Computed values

Q: What does the study of adsorption in HSE06 (starting from r2SCAN's structures) give for the (105) face of tetragonal Al$_{3}$CuNi [I4mm, #107] (remark: on one of two sides that nearly tie)?
A: The H adsorption energy (HSE06) is -0.20 eV.

Task: estimate the r²SCAN result for cubic Zr$_{4}$C$_{3}$N [Pm-3m, #221].
Answer: magnetization M 0.0 μ_B/atom

Task: estimate the r²SCAN result for cubic antiperovskite Li$_{3}$OCl.
Answer: bulk modulus B 57 GPa

Task: estimate the r²SCAN result for the (010) face of orthorhombic La$_{5}$Ca$_{4}$Ge$_{10}$ [Cmmm, #65].
Answer: surface energy 0.6 J/m²

Task: estimate the r2SCAN+rVV10 result for tetragonal Be$_{3}$HgTe$_{4}$ [I-42m, #121].
Answer: bulk modulus B 56 GPa

Task: estimate the r²SCAN result for tetragonal Pd$_{2}$Zr$_{2}$MgLi [P4mm, #99].
Answer: magnetization M 0.0 μ_B/atom

Q: What does r²SCAN give for tetragonal AgThSbO [P4/nmm, #129]?
A: The magnetization M is 0.0 μ_B/atom.

Q: What does r²SCAN give for PaGe [Fm-3m]?
A: The shear elastic modulus is 55 GPa and the elastic modulus is 141 GPa.

Q: What does HSE06 with spin-orbit coupling where it matters, at 300 K give for monoclinic Ga$_{2}$Mg$_{3}$BaGe$_{2}$O$_{10}$Cl$_{2}$ [C2, #5] (carriers: electrons)?
A: The electron density-of-states effective mass (HSE06) is 0.37 m₀.

Task: estimate the HSE result for rhombohedral CHP [R3m, #160].
Answer: calculated minimum vertical gap between the valence and conduction bands 4.12 eV

Task: estimate the r2SCAN+U result for pyrochlore V$_{2}$Tm$_{2}$O$_{7}$.
Answer: ΔE$_{f}$ -3.3 eV per atom

Q: What does r²SCAN give for orthorhombic CuLaBaTe$_{3}$ [Cmcm, #63]?
A: The magnetization M is 0.0 μ_B/atom.

Task: estimate the r²SCAN result for the (001) face of triclinic Ta$_{4}$Ti$_{9}$NaNS$_{25}$ [P1, #1] (slab: large).
Answer: r²SCAN ΔE$_{ads}$(H) -0.19 eV, energy of adsorption of OH (r²SCAN meta-GGA) 0.68 eV and difference in adsorption energy (H minus OH) at the r2SCAN level -0.87 eV

Task: estimate the HSE result for monoclinic VO$_{2}$F [P2$_{1}$/c, #14].
Answer: calculated band gap E$_{g}$ 3.3 eV

Task: estimate the G₀W₀@r2SCAN (with r2SCAN's spin-orbit coupling added) result for triclinic Bi$_{5}$As$_{11}$O$_{23}$ [P1, #1].
Answer: calculated direct QP gap (G₀W₀+SOC) 3.65 eV and calculated G₀W₀+SOC gap difference E$_{g}$(direct) − E$_{g}$(fundamental) 0.03 eV

Q: What does r2SCAN+rVV10 give for tetragonal WGa$_{2}$N$_{4}$ [I-4, #82]?
A: The cell volume per atom is 13 Å³ per atom.